Computed values

[r²SCAN] In at the Σ3 (110) twist grain boundary in bcc Mo, one solute atom per 0.84 nm² (remark: not checked against measurements): surface binding energy of the solute relative to a substitutional site in bulk Mo, negative for binding, at the most stable site on either fracture surface = -2.18 eV
[rev-vdW-DF2] reaction Ru(dmpd)2* + O* → Ru(dmpd)* + CH3C(CH2)CHC(CH3)CH2O* on Ru(10-11), dmpd: 2,4-dimethylpentadienyl (remark: this method missed its lab check; the path may rise further; a lower path, on which other bonds change too, may exist; only an estimate, as no saddle converged): activation energy E_a (reference: reactants adsorbed separately) = 0.67 eV